Calculated properties

Formula  Space group  Method  Result
Ba4GeSb4  P42/nmc  r2SCAN+rVV10  DOS(EF) (with SOC) 0.05 per eV per atom
ZrRhPtCu  Pmmm, #47  DFT-r2SCAN  plasma frequency 3.00 eV; r.m.s. Fermi speed 5.39 ×10⁵ m/s; resistivity–mean free path product (ρλ) 34.3 ×10⁻¹⁶ Ω m²; lowest Drude plasma frequency 2.92 eV; ħω_p (max) 3.10 eV; best-axis ρλ 31.3 ×10⁻¹⁶ Ω m²